First-principles data

- reactant complex of the gas-phase protolysis NbH3Cp2 + HCl → NbH2Cp2Cl + H2, spin singlet: ωB97X-D3(BJ) H-H distance (bond that the reaction forms) 1.56 Å, H-H Mayer bond order (bond that the reaction forms) 0.09
- quartz (silicon(IV) oxide) [P3₂21], substitutional hafnium impurity at the silicon site adjacent to a substitutional carbon impurity at the silicon site, charge +1, spin 1/2, about C1 symmetry, nucleus: Si with 4 O at 1.59 to 1.68 Å, 1.68 Å from the atom with the most spin: PBEsol on HSE06 geometries net spin on the atom (in its Voronoi cell) -0.009 electrons